Computed values

crystal; symmetry; system; functional; remark; result; lab value
NiAs-type BaO; -; 16 GPa; LDA; doubtful; hole mass (harmonic mean over directions) 1.015 m_e; -
yttrium gallium chloride YGaCl6; R-3, no. 148; -; r²SCAN; doubtful; hole mass (harmonic mean over directions) 1.126 m_e; -
rubidium potassium hafnium chloride RbKHfCl6; I-4, no. 82; -; LDA; doubtful; hole mass (harmonic mean over directions) 2.093 m_e; -
strontium silver sulfide SrAg2S2; I41/amd, no. 141; +1.5% [100] uniaxial strain; LAK; -; hole mass (harmonic mean over directions) 0.584 m_e; -
indium gallium tungsten oxide InGaWO6; P-31c, no. 163; -; LDA; doubtful; hole mass (harmonic mean over directions) 2.008 m_e; -
beryllium mercury magnesium sulfide BeHgMgS3; Imm2, no. 44; -; GGA-PBEsol; -; "hole mass (harmonic mean over directions) 0.456 m_e; median energy of the optical transitions 5.964 eV"; -
calcium silver tin telluride CaAg2SnTe4; I-42m, no. 121; -; r²SCAN; -; hole mass (harmonic mean over directions) 0.376 m_e; -
CO2; P6222; -; HSE; doubtful; hole mass (harmonic mean over directions) 1.819 m_e; -
cesium sodium ytterbium iodide Cs2NaYbI6; Fm-3m, no. 225; -; mBEEF; doubtful; hole mass (harmonic mean over directions) 1.192 m_e; -
CdSiP2; I-42d, no. 122; -1.6% [110] uniaxial strain; vdW-DF-cx; -; hole mass (harmonic mean over directions) 0.279 m_e; unstrained CdSiP2 (chalcopyrite, I-42d): hole mass 0.7 m_e
ordered InSe0.5S0.5; P-6m2, no. 187; -; r2SCAN+D3(BJ); -; hole mass (harmonic mean over directions) 0.285 m_e; -
C12H8N2O4; P-1; at 1 GPa; LDA; doubtful; hole mass (harmonic mean over directions) 5.110 m_e; -